Computed values

Q: What does HSE06 hybrid DFT give for rhombohedral BiCuSe2 (space group R-3m)?
A: The theoretical minimum direct band gap is 1.07 eV, the crystal density is 7.91 g/cc and the signed distance to the hull of all other phases (positive above) is 87 meV atom⁻¹.

Q: What does HSE06 hybrid DFT give for monoclinic Ga3AsS3 (space group Pc)?
A: The theoretical minimum direct band gap is 2.65 eV.

Q: What does HSE06 hybrid DFT give for rhombohedral LaZnPO (space group R-3m)?
A: The theoretical minimum direct band gap is 1.95 eV.
Experiment gives LaZnPO (P4/nmm) a band gap of 1.5 eV (approximate).

Q: What does HSE06 hybrid DFT give for elpasolite K2NaScF6 (space group Fm-3m)?
A: The theoretical minimum direct band gap is 9.29 eV.

Q: What does HSE06 hybrid DFT give for orthorhombic Zn6Ge3Se5S7 (space group P2221)?
A: The theoretical minimum direct band gap is 2.50 eV.

Task: estimate the HSE06 hybrid DFT result for monoclinic BaBiS2F (space group P21/m).
Answer: theoretical minimum direct band gap 1.45 eV

Q: What does HSE06 hybrid DFT give for orthorhombic Rb2CuTaS4 (space group Fddd)?
A: The theoretical minimum direct band gap is 3.60 eV.

Q: What does HSE06 hybrid DFT give for tetragonal Li2BaSiS4 (space group I-42m)?
A: The theoretical minimum direct band gap is 3.71 eV.

Q: What does HSE06 hybrid DFT give for hexagonal Na3Li4Zn3Cl13 (space group P63)?
A: The theoretical minimum direct band gap is 5.92 eV.

Task: estimate the HSE06 hybrid DFT result for orthorhombic AgBiSeBr2 (space group Cmcm).
Answer: theoretical minimum direct band gap 1.30 eV

Task: estimate the HSE06 hybrid DFT result for orthorhombic Rb2NbO2N (space group Cmce).
Answer: theoretical minimum direct band gap 4.11 eV

Q: What does HSE06 hybrid DFT give for rhombohedral Be2AlF7 (space group R-3)?
A: The theoretical minimum direct band gap is 10.71 eV.